Calculated properties

isolated neutral Rb–Y atom pair, lowest electronic state found, spin-unrestricted / scalar-relativistic r²SCAN / expectation value of S² (0.3 Å apart) 1.00 / expectation value of S² (0.35 Å apart) 0.00 / expectation value of S² (0.4 Å apart) 0.00 / expectation value of S² (0.45 Å apart) 0.00 / expectation value of S² (0.5 Å apart) 2.00 / expectation value of S² (0.6 Å apart) 0.00
bare Mo(110), Cl atom (in Cl3MoO; bonded to Mo, and to 3 Mo of the surface) of the adsorbed product of the step MoOCl4 → MoOCl3* + Cl*, coverage 0.89 per nm² / r²SCAN on r²SCAN+rVV10 geometries (remark: the product may have lower forms) / Bader charge of Cl (ground state) -0.66 e / Bader charge of Cl (with the core hole, counting its charge) -0.13 e / adsorbate's gain of Bader electrons with the core hole (which overstates the charge transfer) 0.61
Si substituting for W at the (103)[010] symmetric tilt grain boundary in C11b WSi2, one antisite atom per 1.00 nm² / r2SCAN (remark: not checked against measurements) / segregation energy from a substitutional site in bulk WSi2 (negative if bound) (most stable site) -1.56 eV
zinc-blende Ge₀.₅Si₀.₅ (F4̄3m), bismuth at the silicon position, with the pure elements as reservoirs / HSE06 (remark: not checked against measurements) / formation energy with Fermi level in mid gap 1.29 eV / most stable charge with Fermi level in mid gap 1 e / formation energy with Fermi level at valence band top (charge +1) 0.74 eV
amorphous Si₂N₂O (1.7 NH₂/nm², 3.4 OH/nm², 3.4 NH/nm²), Mo(CO)6 adsorbed, 1.18 nm² cell / ωB97M-V//r²SCAN+rVV10 (remark: not checked against measurements; one patch of a glass that a learned potential made; the slab has a lower form) / molecular adsorption energy (negative if bound) -0.68 eV
wurtzite AlN (P6₃mc), hydrogen at the nitrogen position, neutral, H relaxed off the site, like an interstitial beside a vacancy, 1e20 defects/cm³, 300 K, relaxation-time approximation / r²SCAN + T-matrix and Boltzmann transport (remark: this method missed its lab check) / phonon frequency (below which 50% of the heat is carried) 3.3 THz / phonon mean free path (below which 50% of the heat is carried) 290 nm
interstitial molecular O₂ in amorphous indium gallium oxide (In:Ga = 1:1), at a site beside a void where it rests at charge 0 as a triplet O2 molecule, with O bonded to no metal, and O bonded to In at 2.44 Å / HISS (remark: a learned potential made the glass; not checked against measurements, and a related check on crystals missed; one site in one model) / effective correlation energy U 0.91 eV
amorphous InGaZnO₄ quenched at 3 K/ps, Ga atom (neighbours O at 1.79, 1.84 and 1.86 Å; nearest metal Ga at 3.03 Å; 2.0 Å from the defect) at an O vacancy (charge +1; the missing O was bonded to 1 In and 2 Ga; nearest metals Ga at 1.8 Å, Ga at 2.0 Å, In at 2.5 Å, In at 3.2 Å and Ga at 3.7 Å) / r2SCAN (remark: not checked against measurements; a learned potential made the glass; this method's Ga and In couplings were 30 to 70% too small in two measured radicals; the isotropic part lacks core polarization; this form is never the stable one in HSE06) / isotropic ⁶⁹Ga hyperfine coupling 532 MHz / principal ⁶⁹Ga hyperfine value (smallest in size) 491 MHz / principal ⁶⁹Ga hyperfine value (middle in size) 494 MHz / principal ⁶⁹Ga hyperfine value (largest in size) 611 MHz
decomposition of CHNH* to CNH* and H* on the Sc/Si-terminated (010) surface of ScSi indexed with c < a < b / RPBE//rev-vdW-DF2 (remark: not checked against measurements) / reaction energy (each species adsorbed separately) -0.03 eV
In-Zn-O in the amorphous phase (In:Zn at. ratio 1:5), O atom (bonded to 2 In and 1 Zn; to 2 In and 2 Zn without the defect; 1.91 Å from the defect) at an O vacancy holding two H (charge +2; as one H on metal and a hydroxyl; the missing O was bonded to 3 In; nearest metals In at 2.1 Å, In at 2.2 Å, In at 2.9 Å, Zn at 3.5 Å and In at 3.6 Å) / r2SCAN (remark: not checked against measurements; a learned potential made the glass; without the cell's charged background, about 0.2 eV higher per unit of positive charge; with the core hole its sign may differ) / initial-state O 1s binding-energy shift (relative to its element's mean in the defect-free film) 0.00 eV / initial-state O 1s binding-energy shift (relative to the same atom without the defect) 0.03 eV
Ga-Zn-O in the amorphous phase (Ga:Zn at. ratio 1:2), O atom (neighbours Ga at 1.80 Å (which has 4 O), Zn at 1.88 Å (4 O), Zn at 1.93 Å (5 O)), defect-free, quenched sample 2 / LAK ΔSCF on r²SCAN geometries (remark: not checked against measurements; a learned potential made the glass) / core-level O 1s binding-energy shift (relative to its element's mean in the defect-free film) -0.46 eV
isolated neutral Sc–Ba atom pair, lowest electronic state found, positive if the Ba end is positive / scalar-relativistic r²SCAN / dipole moment (0.25 Å apart) 1.18 D / dipole moment (0.3 Å apart) 1.82 D / dipole moment (0.35 Å apart) -0.49 D / dipole moment (0.4 Å apart) -1.89 D / dipole moment (0.45 Å apart) -1.28 D / dipole moment (0.5 Å apart) -0.81 D
W native oxide, modeled as a-WO₃ with 4.1 OH/nm², MoCl5 adsorbed on a full inhibitor layer of bis(dimethylamino)dimethylsilane (bound by SiMe2(NMe2)2 + 2 H* → SiC4H13N* + C2H7N; 2.0 per nm²), 1.46 nm² cell, gas at 10 Pa / transition-state theory on rev-vdW-DF2//r²SCAN+rVV10 (remark: not checked against measurements; one patch of a glass that a learned potential made; other bonds change too; with estimated vibrations) / log10 of the equilibrium fractional coverage by the intact molecule, ignoring reactions (400 °C) -9.0
reaction GeH₂(SiH₃)-H + F⁻ (Ge-H cleavage, aqueous, SiGe cluster model), 3 further explicit waters, etchant at 1 mol/L, direct path with no adduct / ωB97M-V/C-PCM//B3LYP-D4 (remark: this method missed its lab check) / Gibbs energy of the reactant complex relative to the separated reactants (25 °C) 42.3 kJ/mol / Gibbs energy of the transition state relative to the separated reactants (Ge-F forms, Ge-H breaks and H transfer, 25 °C) 178.6 kJ/mol / Gibbs energy of the product complex relative to the separated reactants (25 °C) 47.1 kJ/mol
single He atom on a pristine freestanding 1H-WSe₂ monolayer / rev-vdW-DF2 on r²SCAN+rVV10 geometries (remark: r2SCAN+rVV10 missed its lab check on the few such cases measured) / adsorption energy (in its physisorption well, negative if bound) -0.028 eV / energy relative to the free gas (in its well within the opening) 4.80 eV
reaction Ti(N(CH3)2)2(HCl)(NH2)* → Ti(N(CH3)2)2(NH2)* + HCl* on N/Ti-terminated TiN(100) / harmonic transition-state theory on RPBE//rev-vdW-DF2 (remark: only an estimate, as no saddle converged; a reactant or product has no intact minimum; further bonds break past the saddle) / log10 of the forward rate constant in s⁻¹ (200 °C) 13.0 / log10 of the forward rate constant in s⁻¹ (300 °C) 13.1 / log10 of the forward rate constant in s⁻¹ (400 °C) 13.1
GaAs (F4̄3m), intrinsic stacking fault (ISF) on (111), under 2% compressive biaxial strain in the plane / r2SCAN (remark: not checked against measurements) / fault energy 39.2 mJ/m²
the reaction 1/2 [RhCl3]2(g) + 3/4 Si2H6(g) → Rh(s) + 3/2 SiCl2(g) + 9/4 H2(g) / ωB97M-V with measured sublimation enthalpies (remark: this method missed its lab check) / reaction enthalpy at 298 K -2.95 eV
GaSb (F-43m), Te on Sb's site at the intrinsic stacking fault on (111), charge +1 / r2SCAN (remark: not checked against measurements) / segregation energy (on the site nearest the fault plane, negative if bound, from the side of the polar fault on which the guest's energy is lower) -0.026 eV
adsorbed W(CO)₆ on unpassivated Si(100) with a p(2×2) buckled-dimer reconstruction, coverage 0.85 per nm², intact / r²SCAN+rVV10 (remark: this method missed its lab check; at best metastable, as a reacted form is lower in r2SCAN+rVV10) / adsorption energy (negative if bound) -0.74 eV
the reaction Mo((CH3)3CNH)(NH)* → Mo((CH3)3CN)(NH)* + H* on Mo/N-terminated β-Mo2N(001) / harmonic transition-state theory on r²SCAN+rVV10//rev-vdW-DF2 (remark: the same calculation in rev-vdW-DF2 missed its lab check on barriers; the program warned about an electronic state; the barrier may be too low, as DFT didn't follow the whole path) / log10 of the backward rate constant in s⁻¹ (300 °C, per site at unit coverages) 1.6
Ru(101̄5) with adsorbed BN / rev-vdW-DF2 / net Bader charge on the adsorbate -0.65 e / work function change on adsorption (one adsorbate per 1.35 nm²) 0.12 eV / highest harmonic wavenumber of the adsorbate 1130 cm-1
amorphous multicomponent oxide with In, Ga and Zn cations in a mole ratio of 2:1:1, O atom (bonded to 2 In, 1 Ga and 1 Zn; 3.03 Å from the defect) at interstitial H (charge +1; as a hydroxyl; nearest metals Zn at 2.5 Å, In at 2.6 Å, In at 2.7 Å, In at 2.9 Å and In at 3.2 Å) / r2SCAN (remark: such values missed their lab check; a learned potential made the glass) / quadrupole coupling C_Q of ¹⁷O 3.85 MHz / field-gradient asymmetry η 0.59
gaseous Mo(C6H6)⁻, doublet, anion of: (benzene)molybdenum / ωB97M-V//ωB97X-D3(BJ) / electronic energy of the quartet relative to the doublet 0.35 eV
beta-Si₃N₄ (0001) with 6.0 OH and 6.0 NH groups per nm², reaction O-[C3H9Si]* + Hf(NMe2)4 → O-Hf(NMe2)3* + [C3H9Si]NMe2 (Hf(NMe2)4 = tetrakis(dimethylamido)hafnium) at a full inhibitor layer of (dimethylamino)trimethylsilane (bound by SiMe3(NMe2) + H* → SiC3H9* + C2H7N; 2.0 per nm²), less one molecule per cell,, 1.50 nm² cell / r²SCAN+rVV10 (remark: not checked against measurements; the slab has a lower form) / reaction energy (from the separated reactants to the adsorbed products) -1.15 eV
Cl-covered Cu(100) at a coverage of 7.9 Cl atoms/nm², starting from the clean surface, reaction HCl(g) → Cl(surface) + 1/2 H2(g), 1.01 nm² cell / r²SCAN+rVV10 (remark: this method missed its lab check) / mean reaction energy (from zero up to this coverage) -1.46 eV
isolated neutral Fe–La atom pair, lowest electronic state found, head-on collision, by centre-of-mass energy / scalar-relativistic MP2 (remark: not checked against measurements; far from CCSD(T), as second order isn't enough) / distance of closest approach (at 30 eV) 1.264 Å
amorphous Al₂O₃ film surface with an areal OH density of 7.2/nm², reaction [C2H3O2]* + AlMe2(OiPr) → Me* + [C2H3O2]AlMe(OiPr)* (AlMe2(OiPr) = isopropoxodimethylaluminium) at a full inhibitor layer of acetic acid (bound by AcOH + OH* → C2H3O2* + H2O; 5.4 per nm²), less one molecule per cell,, 1.11 nm² cell / r²SCAN+rVV10 (remark: an unconfirmed saddle; one patch of a glass that a learned potential made; the reference layer relaxed to a lower form; the slab has a lower form) / Bader charge of the reacting O atom at the transition state -1.48 e / Bader charge of the reacting C atom at the transition state -0.78 e
reaction Ta(HN(CH3)2)(N(CH3)2)N* → Ta(N(CH3)2)N* + HN(CH3)2* on N-terminated ε-TaN(10-11) / harmonic transition-state theory on rev-vdW-DF2 (remark: this method missed its lab check on barriers) / log10 of the forward rate constant in s⁻¹ (200 °C) 1.6 / log10 of the forward rate constant in s⁻¹ (300 °C) 3.9 / log10 of the forward rate constant in s⁻¹ (400 °C) 5.4 / log10 of the backward rate constant in s⁻¹ (300 °C, per site at unit coverages) 1.7
amorphous multicomponent oxide with In, Ga and Zn cations in a mole ratio of 5:1:6, Ga atom (bonded to 5 O; 3.66 Å from the defect) at an O vacancy holding one H (charge -1; as H on metal; the missing O was bonded to 1 In and 3 Zn; nearest metals Zn at 1.6 Å, Zn at 1.8 Å, In at 2.0 Å, Zn at 2.2 Å and Zn at 3.1 Å) / HSE06 on r²SCAN geometries (remark: such values missed their lab check; a learned potential made the glass; it may ionize in a larger cell; metals trap two of the electrons, and in HSE06 such forms are almost never as stable as charge +1) / quadrupole coupling C_Q of ⁷¹Ga -22.9 MHz
single rhodium atom on free-standing graphene with a four-atom vacancy centred on one C with its three neighbours, its 6 edge atoms each bonded to one H / r²SCAN+rVV10 (remark: this method missed its lab check) / energy relative to the free atom (at the transition state for passing through) -2.47 eV / energy relative to bulk Rh (at the transition state for passing through) 3.31 eV / energy relative to an adatom on the pristine sheet (at the transition state for passing through) -1.08 eV
aqueous GeH₂(SiH₃)-OH + HCl reaction (Ge–O cleavage, SiGe cluster model), 3 further explicit waters, etchant at 1 mol/L, its parts already together, associative path / LC-ωPBE-D3(BJ)/SMD//B3LYP-D4 (remark: this method missed its lab check) / Gibbs energy barrier at 25 °C (largest rise from the reactants or any minimum reached first) 23.5 kJ/mol / log10 of the Eyring rate per bond in s⁻¹ (25 °C, 1 mol/L of preassociated etchant) 8.7